{"compound": "La2Nb2O5S2", "space_group": "I4/mmm", "method": "r²SCAN+SOC", "electronic density of states near the Fermi level (within about 0.4 eV) [states/eV per atom]": 0.370}
{"compound": "As1 Ga1 In4 Sb4", "space_group": "R3m, no. 160", "system": "neutral As antisite on the In site (As(In)) (site 1 of 4), 30-atom supercell", "method": "HSE06 hybrid DFT", "electronic density of states near the Fermi level (within about 0.4 eV) [states/eV per atom]": 0.087}
{"compound": "As2 Ga1 Pd7", "space_group": "I4/mmm, no. 139", "system": "neutral vacant As site (Va(As)), 30-atom supercell", "method": "MS1", "electronic density of states near the Fermi level (within about 0.4 eV) [states/eV per atom]": 0.389}
{"compound": "Al2 Cu3 Zn1", "space_group": "Imma, no. 74", "method": "vdW-DF2", "electronic density of states near the Fermi level (within about 0.4 eV) [states/eV per atom]": 0.204}
{"compound": "Bi1 Pt5 Si1", "space_group": "P4/mmm, no. 123", "system": "neutral Pt antisite on the Bi site (Pt(Bi)), 28-atom supercell", "method": "r2SCAN meta-GGA", "remark": "doubtful: the average over energy may be far from the value at the Fermi level itself, and can even change the other way", "electronic density of states near the Fermi level (within about 0.4 eV) [states/eV per atom]": 0.453}
{"compound": "Ti6GaC", "space_group": "R-3", "system": "P substituting for C, 1 in 4", "method": "r²SCAN+SOC", "electronic density of states near the Fermi level (within about 0.4 eV) [states/eV per atom]": 0.961}
{"compound": "Ti3VAl2C2", "space_group": "P-3m1", "system": "P substituting for C (site 3 of 3), 25% P", "method": "DFT-LDA", "electronic density of states near the Fermi level (within about 0.4 eV) [states/eV per atom]": 0.521}
{"compound": "Cu1 Ni2 Pd2", "space_group": "Cmcm, no. 63", "method": "BEEF-vdW", "electronic density of states near the Fermi level (within about 0.4 eV) [states/eV per atom]": 1.312, "spin polarisation in the vicinity of the Fermi level [%]": -58.51, "max. atomic spin moment m_s [μB]": 0.793}